Computed values

hexagonal HfMn₂Si₂Zr (space group P6̄2m, hexagonal); SevenNet-l3i5 (machine-learned potential); ΔHf -0.73 eV atom⁻¹
monoclinic InN₂Sc (space group C2/m, monoclinic), biaxial ε∥ = +4.5%, (001) plane; DFT-r2SCAN; cell volume per atom 12.8 Å³/atom